Computed values

zinc-blende ZnSe [F-43m], P on Se's site, charge -1, Td symmetry by r²SCAN → P–Zn separation averaged over 4 neighbours of the defect's phosphorus atom (64-site supercell, single-k-point sampling) 2.286 Å, net μ_spin 0 Bohr magnetons